Simulation summary

crystal; symmetry; method; calculated band gap [eV]; expt.
tetragonal thallium indium diselenide; I4/mcm, No. 140; HSE06; 1.1; band gap 1.21 eV (single crystal, indirect)